{"formula": "Cu3Au-type Ni₃Pt", "case": "under 2 GPa pressure", "experiment": "Ni3Pt (L1_2, Pm-3m) at ambient pressure: a = 3.65 Å", "xc": "DFT (PBE)", "a-axis lattice constant [Å]": 3.643, "D_calc [g/cm³]": 12.74, "average nearest-neighbour interatomic distance [Å]": 2.576, "minimum first-shell coordination distance d_min of Ni [Å]": 2.576, "longest Ni bond length in the first coordination shell [Å]": 2.576, "volumetric strain [%]": -0.935}